{"formula": "reaction ScBr* → Sc* + Br* on Al/Sc-terminated Al3Sc(111) precovered with 12.1 N per nm²", "case": "surface cell area 1.16 nm²", "xc": "harmonic transition-state theory on optB88-vdW//rev-vdW-DF2", "remark": "the same calculation in rev-vdW-DF2 missed its lab check on clean surfaces' barriers; the surface itself rearranges; the layer rearranges into a higher form than its reference, and a lower one may exist; the layer has a lower arrangement that the search missed; the barrier may be too high, as the path starts above the reactants' lowest state; the saddle has no imaginary mode on a rigid slab; may include a further rebuilding of the surface", "log10 of the forward rate coefficient in s⁻¹ at 200 °C": 1.3, "log10 of the forward rate coefficient in s⁻¹ at 300 °C": 3.2, "log10 of the forward rate coefficient in s⁻¹ at 400 °C": 4.6}
{"formula": "a free-standing (001) film of 6 cation layers cut from polar orthorhombic (Pca21) HfO2", "case": "polar axis c, with 4 H2O taken up on each face and 1 × (H⁺ taken off on the positive face and H⁺ added on the negative face) per 26 Å² cell", "xc": "r²SCAN+rVV10", "remark": "not checked against measurements", "mean bond distance from O to its 2 nearest-neighbor cations at the surface the polarization points toward [Å]": 2.01, "mean Bader charge q_B of μ_2-O at the surface on the positive side of the polarization [e]": -1.29, "d_avg(OH–cation) for 2-fold coordination at the positive polar surface [Å]": 2.17, "average Bader charge of OH coordinated to 2 cations on the positively polarized surface [e]": -0.68, "mean Bader charge of H2O bound to no cations (at the polarization's positive face) [e]": 0.00}
{"formula": "polar orthorhombic HfO₂ with Si substituting for 3.12% of the cations", "case": "fully relaxed Hf₃₁SiO₆₄ supercell, one special quasi-random structure", "xc": "HSE06", "ε_r^S (static, mean)": 21.9, "static relative permittivity ε_r along the long axis a at constant strain": 18.7, "static relative permittivity ε_r along the b axis at constant strain": 24.2, "static dielectric constant along the polar c axis at fixed strain": 22.8}
{"formula": "Hf adatom on free-standing single-layer 1H-MoS₂ with a 21.8° tilt boundary of 5- and 7-fold rings containing Mo-Mo bonds", "xc": "HSE06+rVV10 on r²SCAN+rVV10 geometries", "remark": "not checked against measurements; leaving the opening costs more", "activation energy for penetration of the sheet from the site where it lands [eV]": 1.34}
{"formula": "free-standing (011) slab of nonpolar orthorhombic (Pbcn) Hf₀.₅Zr₀.₅O₂ with 7 cation layers", "case": "hkl relative to a 4.9 Å × 5.7 Å × 5.2 Å cell, alternating Hf and Zr cation planes, unpassivated", "xc": "r²SCAN+rVV10", "remark": "the same calculation in HSE06 missed its lab check; the k-mesh can miss a band edge", "depth of the bulk valence band maximum below the higher of the two surface vacuum levels [eV]": 7.94, "ionisation potential from the bulk valence band maximum at the lower-vacuum-level face [eV]": 7.69}
{"formula": "RhH(PF₃)₄(ads) → RhH(PF₃)₃(ads) + PF₃(ads) on Rh(111)", "xc": "RPBE//rev-vdW-DF2", "remark": "this method puts whole depositions too far uphill; an adsorbed state has a lower form, perhaps behind a barrier", "energy change of the surface reaction, each species adsorbed on its own [eV]": -3.01}
{"formula": "180° ferroelectric domain wall lying in the (213̄0) plane of wurtzite InN", "case": "IDB*-type boundary kinked every 2½ cells, advancing by displacement of its kinks, biaxially strained by +2% in the plane normal to the polar axis", "xc": "r²SCAN+rVV10", "remark": "this method missed its lab check; one structure has almost no gap", "lattice expansion perpendicular to the wall plane [pm]": 7}
{"formula": "wurtzite AlN alloyed with Zn and Ti at 16.7% and 16.7% of the cation sites, respectively", "case": "(0001) film, biaxial strain ε = +2%, one quasi-random cation arrangement in an Al₃₂Zn₈Ti₈N₄₈ cell", "xc": "r²SCAN+rVV10", "remark": "not checked against measurements", "open-circuit longitudinal sound velocity along the c axis [km s⁻¹]": 8.61}
{"formula": "amorphous Al₂O₃ with 7.2 F atoms/nm²", "case": "surface O atom (bonded to 2 Al, and to Hf of the adsorbate; 2.1 Å below the adsorbate-free surface's top heavy atom) beside intact adsorbed HfCl4, coverage 0.90 × 10¹⁴ cm⁻²", "xc": "PBEsol ΔSCF on r²SCAN+rVV10 geometries", "remark": "its lab check passed, but had no case like this; one small patch, and a learned potential made the glass; the surface is metastable, as it has a lower form; at best metastable, as a reacted form is lower", "O 1s core-electron binding energy (CEBE) from the adsorbate-free substrate's vacuum level on a scale anchored to one measured line [eV]": 537.51, "oxygen 1s core-electron binding energy shift (ΔCEBE) from the same level in the substrate [eV]": -0.23}
{"formula": "α-cristobalite SiO₂(101) surface with 2.4 OSi(CH3)3 and 2.4 OH groups per nm²", "case": "Ta atom (bonded to 5 Cl, and to O of the surface) of intact adsorbed TaCl5, coverage 0.61 × 10¹⁴ cm⁻²", "xc": "r²SCAN ΔSCF on r²SCAN+rVV10 geometries", "remark": "not checked against measurements; one of several forms of this termination; less sure, as electrons probably drifted into a level that the hole pulls down; less sure for a transition metal in a compound", "shift in Ta 4f7/2 core ionisation energy relative to tantalum attached to 5 Cl in TaCl₅ gas [eV]": -1.66, "screening contribution to the Ta 4f7/2 binding energy shift with respect to Ta bound to 5 Cl atoms in gaseous TaCl₅ [eV]": -0.98}
{"formula": "perovskite-phase NaTaO₃", "case": "(001)-oriented film under -2% biaxial strain, Pnma phase, pseudocubic axes with a ≤ b", "xc": "r²SCAN+rVV10", "remark": "not checked against measurements", "a-axis lattice constant [Å]": 3.790, "lattice parameter b [Å]": 3.790, "lattice parameter c [Å]": 3.907, "V per formula unit [Å³]": 56.12, "avg. ∠M–X–M (X = anion linking MX₆ octahedra) [degrees]": 153.1}
{"formula": "B2 ScAg", "xc": "r²SCAN + SOC + Boltzmann transport", "remark": "the same calculation in r2SCAN missed its lab check", "electron mean free path at 295 K, ρλ/ρ_ph [nm]": 4.93, "λ_e (current-weighted, T = 295 K) [nm]": 5.06}
{"formula": "amorphous Al₂O₃ film on amorphous InGa₃Zn₂O₈", "case": "Zn atom (bonded to 4 O at 1.89 to 2.19 Å; 2.9 Å from the defect's centre; 0.4 Å into the amorphous InGa3Zn2O8 from the interface) at an O vacancy with added 2 H (charge +4; 1.1 Å into the amorphous Al2O3 from the interface) in a stack", "xc": "r²SCAN ΔSCF on HSE06 geometries", "remark": "atoms' shifts narrowly missed their lab check; one small model of the interface; includes a wider rearrangement of the stack; atoms move off their sites; the passivant doesn't stay bonded at the defect", "Zn 2p BE shift vs. the same atom without the defect [eV]": 1.35}
{"formula": "m-phase HfO₂ (P21/c) containing scandium at 12.5% and tantalum at 12.5% of all cations", "case": "fully relaxed Hf₂₄Sc₄Ta₄O₆₄ supercell, one special quasi-random structure", "xc": "r²SCAN", "ε_r^S (static, mean)": 18.6, "lowest principal clamped static permittivity ε^S": 15.2, "median principal value of the static relative permittivity tensor, constant strain": 19.3, "largest principal static dielectric constant at fixed strain": 21.4}
{"formula": "GaN", "case": "As(N)-B(Ga) complex, most favourable atomic arrangement for each defect charge", "xc": "HSE06", "remark": "not checked against measurements", "P_min (q = 0), lowest principal value of the elastic dipole tensor P_ij (P > 0 for expansion) [eV]": 2.6, "intermediate eigenvalue of the elastic dipole tensor in charge state 0 (positive for lattice expansion) [eV]": 3.9, "maximum eigenvalue of the elastic dipole tensor P_ij for q = 0 (positive = expansive) [eV]": 9.7}
{"formula": "antipolar orthorhombic (Pbca) ZrO₂ doped with 6.25 cat.% Yb, charge-compensated by oxygen vacancies on 1.56% of the O sites", "case": "fully relaxed Zr₃₀Yb₂O₆₃ supercell, one special quasi-random structure", "xc": "HSE06 on r²SCAN+rVV10 geometries", "remark": "not checked against measurements; 4f levels left out", "theoretical energy band gap (counting any defect levels) [eV]": 4.9}